Calculated properties

With hybrid DFT (HSE06), we obtain for a Ba-for-Hf substitution in monoclinic hafnium oxide (space group #14) (spin-1/2 center with charge -1 and roughly C1 symmetry) (remark: this charge is never the stable one) a spin population summed over all Ba atoms of 0.02 electrons, a spin population summed over all Hf atoms of -0.03 electrons and a spin population summed over all O atoms of 1.01 electrons.